{"formula": "Pt2Cu5Ge", "sg": "Pbam", "xc": "r2SCAN+SOC", "density of electronic states g(E) within roughly 0.4 eV on either side of the Fermi level [states/eV per atom]": 0.317}
{"formula": "BaRuAs", "sg": "P4/nmm", "xc": "BEEF-vdW", "density of electronic states g(E) within roughly 0.4 eV on either side of the Fermi level [states/eV per atom]": 0.657}
{"formula": "Cu3Sn", "sg": "P63/mmc", "case": "Au substituting for Sn, 16.7% Au", "xc": "r2SCAN", "density of electronic states g(E) within roughly 0.4 eV on either side of the Fermi level [states/eV per atom]": 0.280}
{"formula": "YPd7", "sg": "Fm-3m", "xc": "r2SCAN+SOC", "remark": "doubtful", "density of electronic states g(E) within roughly 0.4 eV on either side of the Fermi level [states/eV per atom]": 1.017}
{"formula": "In3Al2N3As2", "sg": "Cm", "case": "neutral N vacancy (V_{N}) (site 2 of 3), 30-atom cell", "xc": "r2SCAN+SOC", "density of electronic states g(E) within roughly 0.4 eV on either side of the Fermi level [states/eV per atom]": 0.184}
{"formula": "Z phase (NbCrN)", "case": "W dopant on a Nb site (W_{Nb}), 1 in 8", "xc": "PBEsol", "density of electronic states g(E) within roughly 0.4 eV on either side of the Fermi level [states/eV per atom]": 0.403}
{"formula": "Ti4GeSb7", "sg": "Pm", "case": "neutral Sb vacancy (V_{Sb}) (site 3 of 7), 24-atom cell", "xc": "HSE06", "density of electronic states g(E) within roughly 0.4 eV on either side of the Fermi level [states/eV per atom]": 0.381}
{"formula": "Pd3Cu13", "sg": "Amm2", "case": "neutral Pd-on-Cu antisite (Pd_{Cu}) (site 5 of 7), 32-atom cell", "xc": "LDA", "density of electronic states g(E) within roughly 0.4 eV on either side of the Fermi level [states/eV per atom]": 0.322}
{"formula": "MgAg3Ga3", "sg": "R-3", "xc": "HSE12s", "density of electronic states g(E) within roughly 0.4 eV on either side of the Fermi level [states/eV per atom]": 0.210}
{"formula": "LaNb26C27", "sg": "Fm-3m", "xc": "PBEsol", "density of electronic states g(E) within roughly 0.4 eV on either side of the Fermi level [states/eV per atom]": 0.371}
{"formula": "InAl2", "sg": "P-3m1", "xc": "r2SCAN", "density of electronic states g(E) within roughly 0.4 eV on either side of the Fermi level [states/eV per atom]": 0.393}
{"formula": "HfTi5V2N4", "sg": "Pm", "case": "Mo dopant on a vanadium site (Mo_{V}) (site 1 of 2), 16.7% Mo", "xc": "r2SCAN", "density of electronic states g(E) within roughly 0.4 eV on either side of the Fermi level [states/eV per atom]": 0.526}
{"formula": "CaLaPt4In2", "sg": "P-6m2", "case": "Pd dopant on a Pt site (Pd_{Pt}) (next to 3 Ca, 3 In, 1 La and 4 Pt), 1 in 16", "xc": "HSE06", "density of electronic states g(E) within roughly 0.4 eV on either side of the Fermi level [states/eV per atom]": 0.358}
{"formula": "Ba2SrAg", "sg": "R3m", "xc": "TASK", "density of electronic states g(E) within roughly 0.4 eV on either side of the Fermi level [states/eV per atom]": 0.954}
{"formula": "Hf4FeCu3", "sg": "Pmmm", "xc": "MS1", "density of electronic states g(E) within roughly 0.4 eV on either side of the Fermi level [states/eV per atom]": 0.800}
{"formula": "SrZnSi", "sg": "P6_3/mmc", "case": "Ga dopant on a Si site (Ga_{Si}), 1 in 8", "xc": "r2SCAN", "density of electronic states g(E) within roughly 0.4 eV on either side of the Fermi level [states/eV per atom]": 0.261}